Calculated properties

Q: What does PBE+D3(BJ) give for BiAsS₂ (space group P3m1) (on the lattice of BiAsSe2)?
A: The density of states within about 0.4 eV of the Fermi level is 0.131 states/eV per atom.